Calculated properties

[BEEF-vdW] ThCr2Si2-type NdCo2P2(101) surface, d_slab = 7.1 Å: DOS near EF (about ±0.2 eV) = 3.345 states/eV per atom, spin polarisation near the Fermi level = 87.22 %, largest atomic spin magnetic moment = 3.224 μB
[DFT-PBEsol] VSnO2(11-20) surface in R-3m, d_slab = 6.1 Å (remark: doubtful: the cells may be in different spin or electronic states, so their differences needn't come from the stated change): DOS near EF (about ±0.2 eV) = 0.463 states/eV per atom, spin polarisation near the Fermi level = 34.22 %, largest atomic spin magnetic moment = 1.217 μB
[DFT-r2SCAN] ScAu8Ag2(100) surface in C2/m, d_slab = 14.3 Å: DOS near EF (about ±0.2 eV) = 0.280 states/eV per atom
[N12] Co5Te6, slab cut parallel to the (10-11) plane, thickness: approx. 11 Å: DOS near EF (about ±0.2 eV) = 0.857 states/eV per atom
[DFT-HSE06] ZrSi2 in Cmcm, (100) surface, 3.7 Å film (remark: doubtful): DOS near EF (about ±0.2 eV) = 0.528 states/eV per atom
[DFT-r2SCAN] Y2RhSi2 in C2/m, (010) surface, 4.2 Å film: DOS near EF (about ±0.2 eV) = 0.742 states/eV per atom
[r2SCAN+D3(BJ)-ATM] SrCaAg2(110) surface in P4/mmm, d_slab = 8.0 Å (remark: doubtful): DOS near EF (about ±0.2 eV) = 0.804 states/eV per atom
[DFT (LDA)] B2 TiRu in Pm-3m, (110) surface, 10.8 Å film: DOS near EF (about ±0.2 eV) = 0.696 states/eV per atom
[HISS] HfTiCu in P4/nmm: DOS near EF (about ±0.2 eV) = 0.324 states/eV per atom
[vdW-DF] IrCo2Al4 in R-3m, (0001) surface, 12.9 Å film: DOS near EF (about ±0.2 eV) = 0.637 states/eV per atom
[BEEF-vdW] TaMoN2 in P-6m2: DOS near EF (about ±0.2 eV) = 0.379 states/eV per atom
[DFT-r2SCAN] Sc2Cu2In in P4/mbm, (100) surface, 14.3 Å film: DOS near EF (about ±0.2 eV) = 0.806 states/eV per atom